When the neutral Se self-interstitial (Se$_{i}$) in PtSnZr$_2$Se$_8$ (space group P3m1) (36-atom cell, from the pure elements) is calculated with MACE-MPA-0 (machine-learned potential) (remark: doubtful: it includes the strain energy of another functional's geometry), the defect formation energy is 1.4 eV.

We ran PBEsol on a neutral vacant Ge site (VGe) (site 3 of 4) in Sn$_7$Ge$_4$Si (space group P3m1) (36-atom cell, from the pure elements) and found that its defect formation energy is 1.5 eV.

We ran r²SCAN+SOC on a neutral P-on-In antisite defect (PIn) (4-fold site) in Al$_2$In$_2$N$_3$P (space group P3m1) (32-atom cell, from the pure elements) and found that its defect formation energy is -1.8 eV.

When a neutral In vacancy in TlSe-type InGaSe2 (space group I4/mcm) (32-atom cell, from the pure elements) is calculated with HSE06 (remark: doubtful: it includes the strain energy of another functional's geometry), the defect formation energy is 1.1 eV.

We ran r2SCAN on a neutral Ga-on-N antisite defect (GaN) (site 2 of 7) in AlGa$_6$N$_7$ (space group Cm) (28-atom cell, from the pure elements) and found that its defect formation energy is 7.1 eV.

When a neutral vacant Ti site (VTi) in TiZr$_2$Ge$_2$ (space group P4/mbm) (30-atom cell, from the pure elements) is calculated with PBEsol, the defect formation energy is 2.6 eV.

When the neutral O self-interstitial (O$_{i}$) in HfSrP$_2$O$_8$ (space group C2/m) (36-atom cell, from the pure elements) is calculated with BLYP (remark: doubtful: it includes the strain energy of another functional's geometry), the defect formation energy is 1.9 eV.

We ran PBEsol on a neutral vacant Ru site (VRu) (14-fold site) in Ru$_5$Si$_3$ (space group P6$_3$/mcm) (32-atom cell, Ru-rich) and found that its defect formation energy is 0.2 eV.

We ran r2SCAN on a neutral vacant Cl site (VCl) (site 1 of 2) in orthorhombic PbCsCl$_3$ (space group Pnma) (40-atom cell, from the pure elements) (remark: doubtful) and found that its defect formation energy is 3.6 eV.

When a neutral C-on-S antisite defect (CS) (next to 3 Sc and 3 Y) in Sc$_3$YC$_2$S$_2$ (space group P3m1) (32-atom cell, from the pure elements) is calculated with HSE06 (remark: doubtful: it includes the strain energy of another functional's geometry), the defect formation energy is 7.1 eV.

We ran N12 on a neutral vacant P site (VP) (site 4 of 4) in In$_7$P$_4$Sb$_3$ (space group P1) (28-atom cell, from the pure elements) (remark: doubtful: it includes the strain energy of another functional's geometry) and found that its defect formation energy is 2.4 eV.

We ran PBEsol on a neutral As-on-P antisite defect (AsP) in Sc$_4$PAsSb$_2$ (space group P2/m) (32-atom cell, from the pure elements) and found that its defect formation energy is 0.2 eV.

We ran HSE06 on a neutral vacant Si site (VSi) (site 4 of 5) in Ta$_3$Si$_5$C$_8$ (space group Pm) (32-atom cell, from the pure elements) (remark: doubtful: it includes the strain energy of another functional's geometry) and found that its defect formation energy is 1.6 eV.

We ran PBEsol on a neutral vacant Th site (VTh) in Fe$_2$ThGe$_2$ (space group I4/mmm) (25-atom cell, from the pure elements) and found that its defect formation energy is 5.0 eV.

We ran r²SCAN+rVV10 on a neutral Hf-on-Te antisite defect (HfTe) (next to 3 Hf) in PtHfTe$_4$ (space group P-3m1) (24-atom cell, from the pure elements) and found that its defect formation energy is 4.2 eV.

When a neutral vacant Tl site (VTl) in TlYSeTe (space group R3m) (28-atom cell, from the pure elements) is calculated with PBEsol, the defect formation energy is 1.0 eV.

We ran r2SCAN on the neutral Fe self-interstitial (Fe$_{i}$) in FeGdSi (space group P4/nmm) (24-atom cell, from the pure elements) (remark: doubtful) and found that its defect formation energy is 2.4 eV.

When a neutral vacant Zn site (VZn) (4-fold site) in GaZn$_3$Pt$_4$Ca$_2$ (space group P-4m2) (30-atom cell, from the pure elements) is calculated with AM05 (remark: doubtful: it includes the strain energy of another functional's geometry), the defect formation energy is 1.7 eV.

We ran PET-OMat-S+D3(BJ) (machine-learned potential) on a neutral C-on-N antisite defect (CN) in HgMnC$_4$N$_4$S$_4$ (space group P1) (28-atom cell, from the pure elements) and found that its defect formation energy is 2.9 eV.

We ran r2SCAN on a neutral Sc vacancy (site 1 of 4) in Sc5Al3N8 (space group P4mm) (32-atom cell, from the pure elements) and found that its defect formation energy is 9.8 eV.

When a neutral P-on-Br antisite in Zn2PBr (space group I-42d) (32-atom cell, from the pure elements) is calculated with r2SCAN, the defect formation energy is 3.1 eV.

When a neutral Se vacancy (site 1 of 3) in La8As3Se5 (space group R-3m) (32-atom cell, from the pure elements) is calculated with PBEsol, the defect formation energy is 4.7 eV.

When a neutral vacant Pt site (VPt) (next to 7 Cu, 2 Ge and 3 Pt) in Cu$_5$Pt$_4$Ge (space group P-1) (30-atom cell, from the pure elements) is calculated with r2SCAN, the defect formation energy is 1.4 eV.

We ran HSE06 on a neutral Ga-on-Zr antisite in LiZrPtGa (space group F-43m) (32-atom cell, from the pure elements) (remark: doubtful: it includes the strain energy of another functional's geometry) and found that its defect formation energy is 2.2 eV.